Calculated properties

Calculations on a (101)-oriented monoclinic Na2Y2O(BO3)2 surface (No. 14) with r2SCAN yield a surface energy of 0.99 J/m^2.

Calculations on rhombohedral CaZr(BO3)2 (No. 148) with HSE06 yield a net magnetization of 0.00 μB/atom.

Calculations on SrCrTeO6 (P312) with r2SCAN yield an atomic volume of 13.6 Å3/atom.

With Boltzmann equation in r2SCAN, we obtain for rhombohedral ZnGaAsS (No. 160) an off-diagonal share of the lattice thermal conductivity at 300 K from r2SCAN Boltzmann transport of 0.54 %, a ratio of maximum to minimum directional lattice thermal conductivity at 300 K from the Boltzmann transport equation with the r2SCAN functional of 1.02, a lowest directional κL at 300 K (r2SCAN, phonon BTE) of 20.00 W/mK, a mean fractional phonon linewidth at T = 300 K from r²SCAN Boltzmann transport calculations of 1.42 % and an average κL (r2SCAN, 300 K) of 20.3 W/mK.

With r2SCAN, we obtain for rhombohedral Gd6WO12 (No. 148) a r2SCAN BTE mean free path Λ50 at 50% thermal conductivity accumulation at 300 K of 43.3 nm, a 4-phonon to total scattering rate ratio for heat-carrying modes (phonon BTE, r2SCAN, 300 K) of 8.6 % and a fraction of bulk lattice thermal conductivity retained at a grain size of 50 nm at 300 K (r2SCAN) of 58.3 %.

With isotropic Eliashberg theory in r2SCAN, we obtain for CoGa3 (P42/mnm) a superconducting critical temperature Tc from the isotropic Eliashberg equations of 0.3 K.

Calculations on orthorhombic PbBiO2Cl (No. 63) with a photodiode's simulation (drift-diffusion, with HSE06's gap and AMSET on r2SCAN's bands) (remark: for evenly absorbed light, since the calculation absorbs none) yield a photodiode 3 dB bandwidth of 2.86 GHz and a saturation photocurrent per unit area of 2557.7 A/cm².

With r2SCAN, we obtain for the (010) surface of Ba(BF4)F (Pmn21) an ionization potential (IP) of 10.54 eV.

With r2SCAN, we obtain for CaGdO2 (R-3m) a theoretical density of 6.76 g/cm3, an energy relative to competing phases of 110 meV atom⁻¹, an E_coh per atom of 5.99 eV per atom and a density of states at the Fermi level of 0.27 per eV per atom.

Calculations on a (311)-oriented cubic CdIn2S4 surface (No. 227) with r2SCAN+rVV10 yield a surface energy of 0.70 J/m^2.

Calculations on orthorhombic TiTe5 (No. 63) with vdW-DF-cx yield a net magnetization of 0.00 μB/atom.

With r2SCAN, we obtain for triclinic Mg4TiN4 (No. 2) an enthalpy of formation of -1.17 eV per atom.

With r2SCAN, we obtain for orthorhombic Zn3CrN4 (No. 31) an atomic volume of 11.3 Å3/atom.

Calculations on monoclinic AgZn2F5 (No. 12) (element: F) with r2SCAN, harmonic yield a r2SCAN wavenumber of the lowest Γ-point optical phonon (negative when imaginary) of -17 cm-1, a r2SCAN maximum zone-center phonon frequency without the nonanalytic correction of 534 cm-1, a lowest r2SCAN vibrational frequency among modes that double the unit cell (negative for an imaginary mode) of -37 cm-1, a r2SCAN most negative phonon frequency (0 if no imaginary modes) of -37 cm-1 and a highest r2SCAN phonon frequency of 548 cm-1.

With Boltzmann equation in r2SCAN+rVV10, with W's mass set to 96, we obtain for monoclinic HfW2O8 (No. 12) (temperature: 300, mass of: W, mass: 96.0) a coherence fraction κC/(κP + κC) at 300 K from r2SCAN BTE calculations with one element's mass modified of 9.55 %, a Γ_4ph/Γ_total of heat-carrying phonons at 300 K (r2SCAN, BTE, mass of one element changed) of 13.1 %, a Λ50 at 300 K (phonon BTE, r2SCAN, mass of one element changed) of 21.2 nm, an a-axis lattice thermal conductivity κ_lat at 300 K with mass substitution on one element (r2SCAN, phonon BTE) of 4.06 W/mK, a b-axis lattice thermal conductivity at 300 K (BTE, r2SCAN) with the atomic mass of one element changed of 4.65 W/mK and a phonon thermal conductivity in the c direction at 300 K from the BTE with r2SCAN force constants and one element assigned a different mass of 2.14 W/mK.

Calculations on rhombohedral Cd2TeSe (No. 160) with r2SCAN yield a phononic thermal conductivity κph parallel to the crystallographic a axis at 300 K from the BTE at the r2SCAN level of 4.34 W/mK, a lattice thermal cond. κ_latt ∥ b (T = 300 K, r2SCAN, Boltzmann eq.) of 4.34 W/mK, a lattice thermal conductivity κL in the c direction at 300 K from the phonon BTE with the r2SCAN functional of 4.25 W/mK, a r2SCAN BTE mean free path Λ50 at 50% thermal conductivity accumulation at 300 K of 125.6 nm, a direction-averaged phonon thermal conductivity of the isotopically pure crystal at 300 K from the Boltzmann transport equation with r2SCAN of 4.37 W/mK and a 4-phonon to total scattering rate ratio for heat-carrying modes (phonon BTE, r2SCAN, 300 K) of 26.2 %.

Calculations on orthorhombic Co4Al3Ge (No. 47) with r2SCAN yield an atomic volume of 11.5 Å3/atom.

With r2SCAN, we obtain for triclinic AgSb2F12 (No. 2) a site magnetic moment (max.) of 0.62 Bohr magnetons, a magnetization of 0.00 T and a lowest energy among non-FM spin configurations, referenced to FM of -1 meV per magnetic atom.

Calculations on rhombohedral CdAlSbTe (No. 160) with PBEsol, with HSE06's band energies yield a hole weighted mobility μw (mobility × DOS mass^(3/2)) of 71 cm2/V·s and a hole mobility perpendicular to the c axis in a tetragonal, trigonal or hexagonal crystal of 430 cm2/V·s.

Calculations on rhombohedral Ta8Al (No. 148) with r2SCAN+D4 yield a B0 of 191 GPa.

With G₀W₀@r2SCAN (with r2SCAN's spin-orbit coupling added), we obtain for hexagonal In4Se3S (No. 186) a calculated G0W0+SOC direct band gap of 1.51 eV and a calculated difference between the direct and fundamental band gaps (G0W0+SOC) of 0.00 eV.

With r2SCAN+rVV10, we obtain for the (10-11) surface of HoAl3Cl12 (P3112) a surface energy of 0.16 J/m^2.

Calculations on rhombohedral CaGa10O16 (No. 160) with r2SCAN yield a net magnetization of 0.00 μB/atom.

Calculations on the (20-1) surface of Ba8Rh2H (C2/m) with r2SCAN+rVV10 yield a surface energy of 0.41 J/m^2.

With r2SCAN+rVV10, we obtain for monoclinic Cu2In2Te3S (No. 5) a theoretical density of 5.86 g/cm3, an energy relative to competing phases of 20 meV atom⁻¹ and an E_coh per atom of 3.41 eV per atom.

Calculations on cubic MgNbPd6 (No. 225) with r2SCAN yield an imaginary part of the interband dielectric function averaged over 800–2500 nm of 33.2, a mean absorption cross section per unit volume of a small sphere in water at wavelengths from 700 to 1350 nm of 2.7 μm² per μm³ and a mean absorption cross section per unit volume of a small sphere in water at wavelengths from 400 to 700 nm of 9.0 μm² per μm³.

Calculations on Zr3C2S (P63/mmc) with r2SCAN yield a theoretical density of 6.19 g/cm3, an energy relative to competing phases of -7 meV atom⁻¹, an E_coh per atom of 7.25 eV per atom and a density of states at the Fermi level of 0.18 per eV per atom.

With r2SCAN, we obtain for trigonal Zr3Te4S2 (No. 156) a theoretical density of 5.27 g/cm3, an energy relative to competing phases of 12 meV atom⁻¹, an E_coh per atom of 4.86 eV per atom and a density of states at the Fermi level of 0.11 per eV per atom.

With r2SCAN+rVV10, we obtain for In2AsP (P-4m2) a lattice thermal conductivity along the most conductive direction at 300 K (BTE, r2SCAN) of 38.68 W/mK.

Calculations on MnC6H2O4N2·2H2O (P-1) with r2SCAN yield a G of 11 GPa and an E-modulus of 27 GPa.

Calculations on a (31-1)-oriented monoclinic BaGa4O7 surface (No. 15) with r2SCAN yield a surface energy of 1.03 J/m^2.

With r2SCAN+U, we obtain for triclinic Sr12Mn6O23 (No. 2) an enthalpy of formation of -2.75 eV per atom.